Calculated properties

- Si–N bond cleavage in Si(CH₃)₃-NHSiH₃ (SiCN cluster model) by HF with H₃PO₄ in aqueous solution, 3 further explicit waters, etchant at 1 mol/L, its parts already together, direct path with no adduct: ωB97M-V/C-PCM//B3LYP-D4 (remark: this method missed its lab check; a lower path may exist; ωB97M-V's Si-N barriers are far below those from measured etch rates) Gibbs energy barrier at 25 °C (largest rise from the reactants or any minimum reached first) 51.4 kJ/mol, log10 of the Eyring rate per bond in s⁻¹ (25 °C, 1 mol/L of preassociated etchant) 3.8
- aq. ClO⁻ oxidation of GeH₂(OH)-SiH₃ (Ge-Si bond, cluster model for SiGe), 3 further explicit waters, etchant at 1 mol/L, multistep oxidation: DLPNO-CCSD(T)/CBS//B3LYP-D4 plus ωB97M-V/SMD solvation (remark: this method missed its lab check; only the oxidant's O transfer was searched, and its Cl transfer may be much faster; ωB97M-V's barriers for Ge and SiGe are far above those from measured etch rates) Gibbs energy barrier at 25 °C (largest rise from the reactants or any minimum reached first) 51.9 kJ/mol, log10 of the Eyring rate per bond in s⁻¹ (25 °C, 1 mol/L of etchant) 3.7
- oxidation of the Ge–H bond in the SiGe cluster model GeH(SiH₃)₂–H by ClO⁻ in water, 3 further explicit waters, etchant at 1 mol/L, one-step oxidation: r2SCAN-D4/SMD//B3LYP-D4 (remark: this method missed its lab check; B3LYP-D4 and ωB97M-V disagree, so the saddle may be misplaced; only the oxidant's O transfer was searched, and its Cl transfer may be much faster; ωB97M-V's barriers for Ge and SiGe are far above those from measured etch rates) Gibbs energy barrier at 25 °C (largest rise from the reactants or any minimum reached first) 75.2 kJ/mol, log10 of the Eyring rate per bond in s⁻¹ (25 °C, 1 mol/L of etchant) -0.4
- aqueous-phase hydrolysis of the Al-N linkage by H₃O⁺ in the Al(OH)₂(H₂O)-NH₂ cluster representing AlN, 3 further explicit waters, etchant at 1 mol/L, hydrolysis: LC-ωPBE-D3(BJ)/SMD//B3LYP-D4 (remark: this method missed its lab check; the metal has fewer neighbors than in many solids, so may react far more easily than its film; the metal may hold too few waters; ωB97M-V's barriers on metals are below measured ones) Gibbs energy barrier at 25 °C (largest rise from the reactants or any minimum reached first) 40.9 kJ/mol, log10 of the Eyring rate per bond in s⁻¹ (25 °C, 1 mol/L of etchant) 5.6
- aqueous-phase rupture of the Sn–O linkage by HCl in a tin-oxo photoresist modeled as the cluster Sn(CH₃)(OH)₂-OSn(OH)₂CH₃, 3 further explicit waters, etchant at 1 mol/L, its parts already together, an alternative to the lowest path found, a path on which the metal first binds the new group: PBE0-D3(BJ)/SMD//B3LYP-D4 (remark: this method missed its lab check; the vibrations don't confirm a saddle; the metal has fewer neighbors than in many solids, so may react far more easily than its film; the metal may hold too few waters; ωB97M-V's barriers on metals are below measured ones; forms with a further bridge, which can be much lower, were left out) Gibbs energy barrier at 25 °C (largest rise from the reactants or any minimum reached first) 20.0 kJ/mol
- hydrolysis of Si(CH₃)(NH₂)₂–NHSiH₃ (a cluster mimicking SiCN) at the Si–N bond promoted by NH₃(aq), 3 further explicit waters, etchant at 1 mol/L, an alternative to the lowest path found, associative path: PBE0-D3(BJ)/SMD//B3LYP-D4 (remark: this method missed its lab check; ωB97M-V's Si-N barriers are far below those from measured etch rates) Gibbs energy barrier at 25 °C (largest rise from the reactants or any minimum reached first) 78.6 kJ/mol
- rupture of the Hf–N bond of HfF₃-NHHf(OH)₃ (a molecular model of the oxidised surface of hafnium nitride) by the OH⁻ anion in water, 3 further explicit waters, etchant at 1 mol/L, hydrolysis: r2SCAN-D4/SMD//B3LYP-D4 (remark: this method missed its lab check; the metal has fewer neighbors than in many solids, so may react far more easily than its film; the metal may hold too few waters; ωB97M-V's barriers on metals are below measured ones; forms with a further bridge, which can be much lower, were left out) Gibbs energy barrier at 25 °C (largest rise from the reactants or any minimum reached first) 78.7 kJ/mol, log10 of the Eyring rate per bond in s⁻¹ (25 °C, 1 mol/L of etchant) -1.0
- attack by OH⁻(aq) on the SiON model cluster Si(OSiH₃)₂(NH₂)-OSiH₃ with rupture of the Si–O bond, 3 further explicit waters, etchant at 1 mol/L, associative path: LC-ωPBE-D3(BJ)/SMD//B3LYP-D4 (remark: this method missed its lab check; probably overstates the barrier, as another protonated group would leave first) Gibbs energy barrier at 25 °C (largest rise from the reactants or any minimum reached first, even off the path) 53.9 kJ/mol
- the aqueous cleavage of the Si-Ge bond of SiH(GeH3)2-GeH3 (a cluster model of SiGe) by HF2⁻ with NH4⁺, 3 further explicit waters, etchant at 1 mol/L, its parts already together, associative path: LC-ωPBE-D3(BJ)/SMD//B3LYP-D4 (remark: this method missed its lab check; ωB97M-V's barriers for Ge and SiGe are far above those from measured etch rates) Gibbs energy barrier at 25 °C (largest rise from the reactants or any minimum reached first) 117.3 kJ/mol, log10 of the Eyring rate per bond in s⁻¹ (25 °C, 1 mol/L of preassociated etchant) -7.7
- oxidation of the Ge-Ge bond of cluster-model germanium, GeH₂(OH)-GeH₃, by H₂O₂ with added NH₃ in water, 3 further explicit waters, etchant at 1 mol/L, its parts already together, an alternative to the lowest path found, multistep oxidation: ωB97M-V/C-PCM//B3LYP-D4 (remark: this method missed its lab check; ωB97M-V's barriers for Ge and SiGe are far above those from measured etch rates) Gibbs energy barrier at 25 °C (largest rise from the reactants or any minimum reached first) 114.2 kJ/mol
- Si–O bond cleavage in the low-k organosilicate cluster model Si(CH₃)₂(OH)–OSiH₃ by two HF molecules in aqueous solution, 3 further explicit waters, etchant at 1 mol/L, its parts already together, associative path: PBE0-D3(BJ)/SMD//B3LYP-D4 (remark: this method missed its lab check) Gibbs energy barrier at 25 °C (largest rise from the reactants or any minimum reached first) 80.1 kJ/mol, log10 of the Eyring rate per bond in s⁻¹ (25 °C, 1 mol/L of preassociated etchant) -1.2
- HF-mediated aqueous Si-O bond scission in Si(OH)₃-OSi(CH₃)₃, modelling a silylated oxide or a low-k film, 3 further explicit waters, etchant at 1 mol/L, associative path: ωB97M-V/SMD//B3LYP-D4 (remark: this method missed its lab check) Gibbs energy barrier at 25 °C (largest rise from the reactants or any minimum reached first) 62.7 kJ/mol, log10 of the Eyring rate per bond in s⁻¹ (25 °C, 1 mol/L of etchant) 1.8, log10 of the second-order Eyring rate constant per bond in L mol⁻¹ s⁻¹ (25 °C, dilute limit) 1.8
- oxidative attack of ClO⁻ on the Si–Si bond of the SiH(SiH₃)(OH)–SiH₃ cluster model of Si in water, 3 further explicit waters, etchant at 1 mol/L, a second alternative to the lowest path found, multistep oxidation: LC-ωPBE-D3(BJ)/SMD//B3LYP-D4 (remark: this method missed its lab check; only the oxidant's O transfer was searched, and its Cl transfer may be much faster) Gibbs energy barrier at 25 °C (largest rise from the reactants or any minimum reached first) 70.7 kJ/mol
- reaction in which peracetic acid oxidizes the Si–Sn bond of the SiGeSn model cluster Si(OH)₃–SnH₃ in water, 3 further explicit waters, etchant at 1 mol/L, an alternative to the lowest path found, one-step oxidation: r2SCAN-D4/SMD//B3LYP-D4 (remark: this method missed its lab check) Gibbs energy barrier at 25 °C (largest rise from the reactants or any minimum reached first) 60.8 kJ/mol
- the aqueous cleavage of the In-As bond of In(OH)2(H2O)-AsH2 (a cluster model of InAs) by OH⁻, 1 further explicit water, etchant at 1 mol/L, hydrolysis: LC-ωPBE-D3(BJ)/SMD//B3LYP-D4 (remark: this method missed its lab check; the metal has fewer neighbors than in many solids, so may react far more easily than its film; the metal may hold too few waters; with so few waters the barrier may be far off; ωB97M-V's barriers on metals are below measured ones) Gibbs energy barrier at 25 °C (largest rise from the reactants or any minimum reached first) 105.4 kJ/mol, log10 of the Eyring rate per bond in s⁻¹ (25 °C, 1 mol/L of etchant) -5.7
- wet-etch step in which aqueous OH⁻ breaks the In-P bond of the InP cluster model In(OH)₂(H₂O)-PH₂, 4 further explicit waters, etchant at 1 mol/L, hydrolysis: LC-ωPBE-D3(BJ)/SMD//B3LYP-D4 (remark: this method missed its lab check; the metal has fewer neighbors than in many solids, so may react far more easily than its film; the metal may hold too few waters; ωB97M-V's barriers on metals are below measured ones) Gibbs energy barrier at 25 °C (largest rise from the reactants or any minimum reached first) 102.2 kJ/mol, log10 of the Eyring rate per bond in s⁻¹ (25 °C, 1 mol/L of etchant) -5.1
- the aqueous cleavage of the Si-P bond of SiH2(OH)-PH2 (a cluster model of phosphorus-doped silicon) by HF with H3O⁺, 3 further explicit waters, etchant at 1 mol/L, its parts already together, an alternative to the lowest path found, direct path with no adduct: r2SCAN-D4/SMD//B3LYP-D4 (remark: this method missed its lab check; rough, as a constrained structure stands in for a saddle) Gibbs energy barrier at 25 °C (largest rise from the reactants or any minimum reached first) 59.8 kJ/mol
- hydrolysis of Si(OSiH₃)(OH)₂–OH (a cluster mimicking SiO₂) at the Si–O bond promoted by H₃PO₄(aq), 3 further explicit waters, etchant at 1 mol/L, associative path: r2SCAN-D4/SMD//B3LYP-D4 (remark: this method missed its lab check) Gibbs energy barrier at 25 °C (largest rise from the reactants or any minimum reached first) 71.5 kJ/mol, log10 of the Eyring rate per bond in s⁻¹ (25 °C, 1 mol/L of etchant) 0.3
- the aqueous cleavage of the Si-Si bond of Si(OH)3-Si(SiH3)2GeH3 (a cluster model of SiGe) by F⁻, 3 further explicit waters, etchant at 1 mol/L, associative path: PBE0-D3(BJ)/SMD//B3LYP-D4 (remark: this method missed its lab check) Gibbs energy barrier at 25 °C (largest rise from the reactants or any minimum reached first) 43.9 kJ/mol, log10 of the Eyring rate per bond in s⁻¹ (25 °C, 1 mol/L of etchant) 5.1
- rupture of the Si–N linkage of the Si(NH₂)₂-NH moiety in a ring-shaped silicon nitride model cluster, Si(NH₂)₂NH(SiH₂NH)₃, by H₃PO₄ in water, 3 further explicit waters, etchant at 1 mol/L, associative path: LC-ωPBE-D3(BJ)/SMD//B3LYP-D4 (remark: this method missed its lab check; ωB97M-V's Si-N barriers are far below those from measured etch rates) Gibbs energy barrier at 25 °C (largest rise from the reactants or any minimum reached first) 32.6 kJ/mol, log10 of the Eyring rate per bond in s⁻¹ (25 °C, 1 mol/L of etchant) 7.1
- the aqueous cleavage of the Si-O bond of Si(NH2)(OH)2-OSiH3 (a cluster model of silicon oxynitride) by OH⁻ with N(CH3)4⁺, 3 further explicit waters, etchant at 1 mol/L, its parts already together, an alternative to the lowest path found, associative path: PBE0-D3(BJ)/SMD//B3LYP-D4 (remark: this method missed its lab check) Gibbs energy barrier at 25 °C (largest rise from the reactants or any minimum reached first) 67.4 kJ/mol
- cleavage of the Ti-O bond in Ti(OSiH₃)₂(OH)-OSiH₃ (a model cluster for Ti silicate) by aqueous HCl, 3 further explicit waters, etchant at 1 mol/L, its parts already together, a path on which the metal first binds the new group: LC-ωPBE-D3(BJ)/SMD//B3LYP-D4 (remark: this method missed its lab check; the metal has fewer neighbors than in many solids, so may react far more easily than its film; the metal may hold too few waters; ωB97M-V's barriers on metals are below measured ones; forms with a further bridge, which can be much lower, were left out) Gibbs energy barrier at 25 °C (largest rise from the reactants or any minimum reached first, even off the path) 50.3 kJ/mol, log10 of the Eyring rate per bond in s⁻¹ (25 °C, 1 mol/L of preassociated etchant) 4.0
- aqueous cleavage of the In-O bond of [In(OH)3-OSi(OH)3]⁻ (a cluster model of a silicate of In) by H2O2 (keeping its O-O bond), 3 further explicit waters, etchant at 1 mol/L, a path on which the metal first binds the new group: r2SCAN-D4/SMD//B3LYP-D4 (remark: this method missed its lab check; the metal has fewer neighbors than in many solids, so may react far more easily than its film; the metal may hold too few waters; ωB97M-V's barriers on metals are below measured ones; forms with a further bridge, which can be much lower, were left out) Gibbs energy barrier at 25 °C (largest rise from the reactants or any minimum reached first) 39.5 kJ/mol, log10 of the Eyring rate per bond in s⁻¹ (25 °C, 1 mol/L of etchant) 5.9
- acid-assisted (H₃O⁺) Si–N bond breaking by H2O at SiF₂-NH in the Si3N4 model ring SiF₂NH(SiH₂NH)₃ in aqueous medium, 3 further explicit waters, etchant at 1 mol/L, an alternative to the lowest path found, associative path: r2SCAN-D4/SMD//B3LYP-D4 (remark: this method missed its lab check; a structure keeps a stray imaginary mode; ωB97M-V's Si-N barriers are far below those from measured etch rates) Gibbs energy barrier at 25 °C (largest rise from the reactants or any minimum reached first) 57.0 kJ/mol